Calculated properties

r²SCAN+rVV10 predicts that the As4Se4 (120) surface in No. 14 has a surface energy of 0.21 J/m².

DFT-r2SCAN gives the TmFe3Si2 (21-32) surface in No. 191 a surface energy of 2.15 J/m².

DFT-r2SCAN gives the (10-10) surface of RbCoNiAl9 in P-6m2 (no spin) a surface energy of 1.13 J/m².

DFT-r2SCAN gives the (10-13) surface of YMg2Cu9 in P63/mmc a surface energy of 1.52 J/m².